First-principles data

We ran r²SCAN on La3Pd5 (space group P-62m) and found that its mean imaginary part of the interband dielectric function from 800 to 2500 nm is 34.
We ran r²SCAN on In1 Sc1 Zn2 (space group Cmcm, orthorhombic) and found that its mean imaginary part of the interband dielectric function from 800 to 2500 nm is 37.
When As1 Sc2 Sn1 (space group Cmcm, orthorhombic) is calculated with r²SCAN, the mean imaginary part of the interband dielectric function from 800 to 2500 nm is 15.
When Ag1 Ca1 Si2 (space group Cmcm, orthorhombic) is calculated with r²SCAN, the mean imaginary part of the interband dielectric function from 800 to 2500 nm is 27.
We ran r²SCAN on Y3Rh2Sn7 (space group Cmmm) and found that its mean imaginary part of the interband dielectric function from 800 to 2500 nm is 30.
When Al3 Sr2 Zn1 (space group Cm, monoclinic) is calculated with r²SCAN, the mean imaginary part of the interband dielectric function from 800 to 2500 nm is 21.
We ran r²SCAN on Ge2 La1 Mn1 Nb1 (space group I-4m2, tetragonal) and found that its mean imaginary part of the interband dielectric function from 800 to 2500 nm is 27.
We ran r²SCAN on La2 Pd3 (space group Cmce, orthorhombic) and found that its mean imaginary part of the interband dielectric function from 800 to 2500 nm is 33.
When Y2CoCuGe4 (space group Amm2) is calculated with r²SCAN, the mean imaginary part of the interband dielectric function from 800 to 2500 nm is 34.
We ran r²SCAN on Pa3Ru2RhGa3 (space group P-62m) and found that its mean imaginary part of the interband dielectric function from 800 to 2500 nm is 41.
We ran r²SCAN on Ga2 Hf1 Pt4 Y1 (space group P-6m2, hexagonal) and found that its mean imaginary part of the interband dielectric function from 800 to 2500 nm is 31.
When Y5Ge3C (space group P63/mcm) is calculated with r²SCAN, the mean imaginary part of the interband dielectric function from 800 to 2500 nm is 21.